DFT results

Compound	Symmetry	System	Functional	Remark	Result
AgAuMn	No. 107	(1 0 0)-oriented surface, t$_{film}$ = 6.6 Å	HSE06	-	total magnetic moment per atom 1.56 μ_B/atom
Sr2In2O5	C2/m	(100) surface, 4.8 Å film	r2SCAN+rVV10	-	calculated energy gap 1.56 eV
Sr4Ca4Mg3Ag	P1	-	PBEsol	-	formation energy from the elements -0.04 eV per atom
Bi$_2$Ba$_5$O$_2$	No. 12	(0 1 0)-oriented surface, t$_{film}$ = 11.1 Å	HISS	-	calculated energy gap 0.40 eV
Ti4Ru5Al	P4/mmm	(101) surface, 11.9 Å film	PBEsol	-	calculated energy gap 0.00 eV
Cd3Zn2S5	-	(100) film, about 8 Å thick ({110} on the underlying cubic axes), with Se for the outermost S	sX-LDA	-	ionization potential (IP) 6.47 eV
NbSn3S8	P3m1	Sb substituting for S (site 3 of 8), 1 in 24	HSE06+D3(BJ)	doubtful: the cells may differ in a second way, such as a distortion that only some of them made, so their differences needn't come from the stated change	energy of substitution 2.80 eV
Sn$_4$HfSe$_{10}$	No. 164	-	rVV10	-	bulk modulus 34 GPa
As$_2$SSe$_2$	No. 12	-	r2SCAN+D3(BJ)	-	cell length a 13.73 angstrom; unit-cell parameter b 3.667 angstrom; lattice parameter c 9.454 angstrom
Ti$_6$C$_2$O	No. 136	(0 0 1)-oriented surface, t$_{film}$ = 9.2 Å	HSEsol	-	calculated energy gap 0.00 eV
Y$_8$Si$_3$Te$_3$Se	No. 166	neutral v$_\text{Y}$ (6-fold site), calculated in a cell of 30 atoms	LDA	-	electronic DOS in a window of about ±0.4 eV centered on the Fermi energy 0.508 states/eV per atom
Cd$_2$GeAs$_4$	No. 62	Ta$_\text{Cd}$, 1/8 substitution	LDA	-	calculated ε(lowest unoccupied) − ε(highest occupied) 0.000 eV
W$_4$NbS$_5$Se$_5$	-	Bi$_\text{Se}$ (site 1 of 5) in a sheet, 1/10 substitution	HSE06	doubtful	E$_{vac}$ − E$_F$ 5.19 eV
YB$_4$ (yttrium tetraboride)	No. 127	Sr$_\text{Y}$, 1/8 substitution	r2SCAN	-	cell length a 7.128 angstrom; lattice parameter c 4.039 angstrom; ⟨d$_{NN}$⟩ (dopant site, 18-fold coordination) 2.853 angstrom; volume change per atom 1.261 %
BaCaMg	C2/m	La substituting for Ca, 1 in 12	PBEsol	-	energy of substitution 0.48 eV
MnRu2Sn	Fm-3m	(110) surface, 8.7 Å film	r2SCAN+rVV10	not the ground state	E$_{vac}$ − E$_F$ 4.58 eV